{"formula": "rhombohedral Al4C3", "sg": "R-3m", "case": "magnesium on the aluminum site, Wyck. 6c, x/a = 0, y/b = 0, z/c = 0.29", "xc": "r²SCAN with HSE06 band edges", "acceptor ionization energy (0/−1) [eV]": 0.09, "(0/−1) charge transition level below the CBM [eV]": 2.07}
{"formula": "PbGaO(BO3)", "sg": "Pnma", "case": "(001) surface, O-terminated, with Pb, B, 2 O, O and 2 Ga beneath, from the bulk band edges", "xc": "r2SCAN", "ionization potential [eV]": 7.63}
{"formula": "GaPO4", "sg": "C2221", "case": "(001) surface, ending in half a plane of Ga over O, from the bulk band edges", "xc": "HSE06", "EA [eV]": 3.08}
{"formula": "molybdenum boride MoB3", "sg": "R-3m", "case": "(01-12) surface, MoB2-terminated, with MoB2 beneath", "xc": "r2SCAN", "workfunction [eV]": 4.77}